First-principles data

one H-for-Al substitution 1.1 Å deep in Al3Ta(110) with Al termination, H sits at the side of the vacancy, whose formation is included by BEEF-vdW on rescaled rev-vdW-DF2 geometries (remark: the same calculation in rev-vdW-DF2 missed its lab check on pure metals) -> substitution energy (H taken from gaseous ½ H2, Al returned to solid Al) 1.96 eV, segregation energy relative to the equivalent site 4.0 Å below the surface (negative if this site is favored) -0.04 eV